Simulation summary

We ran WC on As_P (site 3 of 3) in Pt4SrP6 (C2/c, monoclinic) (1 in 24) and found that its calculated maximum gap around the Fermi energy is 0.328 eV and its calculated highest occupied to lowest unoccupied eigenvalue gap is 0.328 eV.
When Cd substituting for Al in In5AlP4As2 (Pm) (1 in 4) is calculated with PBEsol, the calculated maximum gap around the Fermi energy is 0.486 eV and the calculated highest occupied to lowest unoccupied eigenvalue gap is 0.000 eV.